According to r2SCAN, an O atom (bonded to 1 In and 3 Ga at 1.87 to 2.31 Å) in low-density amorphous structure of InGaZnO₄ at 5.53 grams per cubic centimetre (defect-free quenched configuration #7) (remark: such values missed their lab check; a learned potential made the glass) has a quadrupole coupling C_Q of ¹⁷O of 3.85 MHz and a field-gradient asymmetry η of 0.65.